Si at the In position (SiIn) in InAs (q = +1, n$_{def}$ = 1 × 10²⁰ cm⁻³, no scattering by free carriers) was studied in r²SCAN + T-matrix and Boltzmann transport (remark: this method missed its lab check on dopants that give free carriers; the defect's scattering is probably a little low; the host's gap nearly or wholly closes in this functional), where its lattice contribution to thermal conductivity at 300 K including boundary scattering with L$_b$ = 20 nm equals 2.80 W/mK, its lattice contribution to thermal conductivity at 300 K including boundary scattering with L$_b$ = 100 nm equals 5.73 W/mK and its lattice contribution to thermal conductivity at 300 K including boundary scattering with L$_b$ = 1000 nm equals 11.3 W/mK.